First-principles data

[MACE-MPA-0 (machine-learned potential)] BaZnGe2O6 (R-3): lowest zone-center optical phonon frequency (negative if imaginary) = 60.99 cm^-1
[DFT (PBEsol)] NbV8Mo (C2/m): lowest zone-center optical phonon frequency (negative if imaginary) = 124.9 cm^-1
[PET-OMat-S (machine-learned potential)] Nb3GeN (Cmcm): lowest zone-center optical phonon frequency (negative if imaginary) = 110.2 cm^-1
[SevenNet-l3i5+D3(BJ) (machine-learned potential)] Y2ZnHfO6 (C2/m): lowest zone-center optical phonon frequency (negative if imaginary) = -107.5 cm^-1